reaction of TiBr4 with N2H4 to form Ti(NH2NH)Br3 and HBr in the gas phase by ωB97M-V on a saddle from the learned potential OrbMol-v2 (remark: not checked against measurements; DFT didn't confirm this saddle) -> electronic energy of the transition state for step 1 of 2 on the singlet pathway relative to the separated reactants -4.3 kJ mol⁻¹
the gas-phase oxidative addition Ru(C6H6) + SiH4 → RuH(C6H6)(SiH3) by PW6B95-D3(BJ) on a saddle from the learned potential OrbMol-v2 (remark: not checked against measurements; DFT didn't confirm this saddle) -> electronic energy change from the separated reactants to the transition structure on the singlet potential energy surface 25.6 kJ mol⁻¹